Calculated properties

## Hg2Cd3Zn5Se2Te8 (No. 6)
BEEF-vdW results
remark: doubtful: it includes the strain energy of another functional's geometry
mixing energy relative to Cd4HgSeTe4 and Zn4HgSeTe4 in the R3m structure: 4.166 meV atom⁻¹